Calculated properties

Na$_4$Cu(P$_3$O$_9$)$_2$·4H$_2$O (P-1, no. 2) by r2SCAN+U → minimum H–O interatomic distance 0.97 Å, minimum P–O interatomic distance 1.48 Å, minimum Cu–O interatomic distance 1.95 Å, minimum Na–O interatomic distance 2.31 Å
Ba3Ag2Al4 (C2/m) by r2SCAN meta-GGA → minimum Al–Al interatomic distance 2.67 Å, minimum Ag–Al interatomic distance 2.69 Å, minimum Ba–Ag interatomic distance 3.48 Å, minimum Ba–Al interatomic distance 3.51 Å
Ag$_5$Pd$_2$ (C2/c, no. 15) by r2SCAN meta-GGA → minimum Ag–Ag interatomic distance 2.83 Å, minimum Pd–Ag interatomic distance 2.83 Å
NaAuBr$_4$·2H$_2$O (Pnma, no. 62) by r2SCAN+rVV10 → minimum O–H interatomic distance 0.97 Å, minimum Na–O interatomic distance 2.40 Å, minimum Au–Br interatomic distance 2.44 Å
filled skutterudite Co$_4$P$_{12}$Yb by r2SCAN meta-GGA → minimum Co–P interatomic distance 2.24 Å, minimum Yb–P interatomic distance 2.96 Å
BiAtBr4 (C2/c) by r2SCAN+rVV10 → minimum At–Br interatomic distance 2.79 Å, minimum Bi–Br interatomic distance 2.82 Å
FeNi (C2/m) by r2SCAN meta-GGA → minimum Fe–Ni interatomic distance 2.44 Å
BaBe$_2$F$_8$Hg (C2/m, no. 12) by r2SCAN meta-GGA → minimum Be–F interatomic distance 1.54 Å, minimum Hg–F interatomic distance 2.21 Å, minimum Ba–F interatomic distance 2.64 Å
AsPd$_5$Tl (P4/mmm, no. 123) by r2SCAN meta-GGA → minimum Pd–As interatomic distance 2.50 Å, minimum Pd–Tl interatomic distance 2.85 Å
K$_3$S$_2$Se$_2$Ta (Fmm2, no. 42) by r2SCAN+rVV10 → minimum Ta–S interatomic distance 2.26 Å, minimum Ta–Se interatomic distance 2.43 Å, minimum K–S interatomic distance 3.13 Å
Ba$_4$Bi$_2$P (C2/m, no. 12) by r2SCAN+rVV10 → minimum Ba–P interatomic distance 3.18 Å, minimum Ba–Bi interatomic distance 3.62 Å
CuGa$_2$GeY$_2$ (P-6m2, no. 187) by r2SCAN meta-GGA → minimum Cu–Ge interatomic distance 2.39 Å, minimum Ga–Ga interatomic distance 2.39 Å, minimum Y–Ge interatomic distance 3.08 Å
CsPbCrF6 (Imma) by r2SCAN+U → minimum Cr–F interatomic distance 1.90 Å, minimum Pb–F interatomic distance 2.39 Å, minimum Cs–F interatomic distance 2.98 Å
MgY$_3$ (P4/mmm, no. 123) by r2SCAN meta-GGA → minimum Y–Mg interatomic distance 3.29 Å, minimum Y–Y interatomic distance 3.61 Å
Cu$_4$Ge$_4$Ho$_3$ (Immm, no. 71) by r2SCAN meta-GGA → minimum Cu–Ge interatomic distance 2.46 Å, minimum Ho–Ge interatomic distance 2.91 Å
BiCd$_2$F$_8$Na (I4/mmm, no. 139) by r2SCAN meta-GGA → minimum Cd–F interatomic distance 2.35 Å, minimum Bi–F interatomic distance 2.36 Å, minimum Na–F interatomic distance 2.40 Å
Fe$_4$SbZr (F-43m, no. 216) by r2SCAN meta-GGA → minimum Fe–Fe interatomic distance 2.49 Å, minimum Fe–Sb interatomic distance 2.93 Å, minimum Zr–Fe interatomic distance 2.93 Å
LaFeIrSi2 (I-4m2) by r2SCAN meta-GGA → minimum Fe–Si interatomic distance 2.37 Å, minimum Ir–Si interatomic distance 2.37 Å, minimum La–Si interatomic distance 3.21 Å
BLaO$_6$W (P2$_1$, no. 4) by r2SCAN meta-GGA → minimum B–O interatomic distance 1.33 Å, minimum W–O interatomic distance 1.77 Å, minimum La–O interatomic distance 2.43 Å
Bi$_2$K$_4$Zn (C222$_1$, no. 20) by r2SCAN+rVV10 → minimum Zn–Bi interatomic distance 2.55 Å, minimum K–Bi interatomic distance 3.49 Å, minimum K–Zn interatomic distance 3.52 Å
K$_2$O$_9$Si$_3$Ti (R3, no. 146) by r2SCAN meta-GGA → minimum Si–O interatomic distance 1.60 Å, minimum Ti–O interatomic distance 1.95 Å, minimum K–O interatomic distance 2.73 Å
Cl$_8$CsFe$_2$Ni (C2/m, no. 12) by r2SCAN+U+rVV10 → minimum Fe–Cl interatomic distance 2.22 Å, minimum Ni–Cl interatomic distance 2.38 Å, minimum Cs–Cl interatomic distance 3.46 Å
Br$_6$Cs$_3$Rb$_2$Tl (C2/m, no. 12) by r2SCAN+rVV10 → minimum Tl–Br interatomic distance 3.37 Å, minimum Rb–Br interatomic distance 3.41 Å, minimum Cs–Br interatomic distance 3.56 Å
CaSe$_3$Sr$_2$ (P-3m1, no. 164) by r2SCAN+rVV10 → minimum Ca–Se interatomic distance 3.00 Å, minimum Sr–Se interatomic distance 3.10 Å